formula, space group, functional, maximum absolute local magnetic moment on Ag (atomic-sphere integration) [Bohr magnetons], maximum absolute local magnetic moment on Br (atomic-sphere integration) [Bohr magnetons]
KAgAuBr6, P1, HSE, 0.30, 0.18